According to r2SCAN meta-GGA, Cl at the Σ5 (001) twist grain boundary in fcc Cu (substituting on the most compressed Cu site, one solute atom per 0.64 nm²) (remark: this method missed its lab check) has a solute segregation energy, referenced to a substitutional site in bulk Cu (negative values favour segregation) of -0.01 eV.
According to r2SCAN meta-GGA, nickel at the coincidence-lattice interface of copper (111) with the titanium-terminated (111) face of TiN (solute on the most open Cu site, one per 0.66 nm², 4:3 cell match, 30° rotation, TiN strain -2.4% and -2.4%) (remark: not checked against measurements; an idealized interface, with no sites tried inside the TiN) has a solute segregation energy, referenced to a substitutional site in bulk Cu (negative values favour segregation) of -0.24 eV.